Computed values

Task: estimate the DFT-PBEsol result for UIrSi (space group Pnma) (+1% biaxial strain in the (001) plane).
Answer: magnetic moment 0.3 μB per atom

Task: estimate the DFT (LDA) result for C₆Cl₃F₃ (space group C2/c).
Answer: conduction-band effective mass 0.76 m0

Q: What does DFT-PBEsol give for uranium cobalt platinum germanide (U₂CoPtGe) (space group Pmc2₁)?
A: The magnetic moment is 0.2 μB per atom.

Q: What does DFT-PBEsol give for Ta₂Ni₂GeSi (space group Pmc2₁)?
A: The ΔHf is -0.6 eV/atom.

Task: estimate the CAM-B3LYP result for BaLaNO (space group Pca2₁).
Answer: theoretical band gap 4.9 eV

Q: What does BEEF-vdW give for Hg₄SnSe₂Te₃ (space group R3m)?
A: The theoretical band gap is 0.0 eV.

Task: estimate the DFT (LDA) result for ruthenium vanadium oxide (Ru₂VO₆) (space group P4̄2₁m) (remark: doubtful: it includes the strain energy of another functional's geometry).
Answer: ΔHf -2.0 eV/atom

Q: What does EAM (force field) give for WMo2Pt2 (space group I4mm) (remark: doubtful: it relaxed to a cell whose proportions differ from the given one's by over 8%)?
A: The elastic stiffness c44 is 92.54 GPa, the νH is 0.344, the isotropic aggregate VP is 4.694 km/s, the vt (polycrystal) is 2.287 km/s and the Debye temperature ΘD from the average sound velocity is 304.7 K.

Task: estimate the DFT-r2SCAN result for zirconium tantalum oxide (ZrTa₃O₆) (space group R3̄).
Answer: hole eff. mass (directional harmonic avg.) 2.586 m0

Task: estimate the DFT-HSE06 result for FeGe2C6P6 (space group P-3) (on the lattice of FePb2C6P6).
Answer: theoretical band gap 1.5 eV

Q: What does HSE06+D3 give for C₁₆H₁₁N₃ (space group P1̄) (at a pressure of 3 GPa)?
A: The theoretical smallest valence-to-conduction band gap at the same k-point is 2.327 eV.

Task: estimate the LDA (VWN) result for orthorhombic SnSe (space group Pnma) (sheared by +1.2% between the [100] and [010] axes).
Answer: hole eff. mass (directional harmonic avg.) 0.300 m0
Experiment gives unstrained SnSe (orthorhombic, Pnma) a hole mass of 0.15 m_e (density-of-states).

Task: estimate the DFT-r2SCAN result for CdAuSn intermetallic (space group F4̄3m).
Answer: optical reflectance for 589 nm light 58.32 %, optical constant n at 589 nm 4.007, extinction coefficient k at 589 nm 3.659, optical constant n at 193 nm 0.723 and extinction coefficient k at 193 nm 1.618

Task: estimate the DFT-PBEsol result for VHg intermetallic (space group P2₁/m) (at the lattice parameters of VAu).
Answer: magnetic moment 0.0 μB per atom

Q: What does TM give for YMn2B6 (space group Immm)?
A: The theoretical band gap is 0.0 eV.

Q: What does MACE-MPA-0 (machine-learned potential) give for barium strontium copper oxide (Ba₃SrCu₄O₈) (space group Cm) (+3% (010) biaxial strain, out-of-plane dimension fixed)?
A: The strain energy is 16.63 meV atom⁻¹ and the average in-plane stress (σxx + σyy)/2 (tensile > 0) is 4.913 GPa.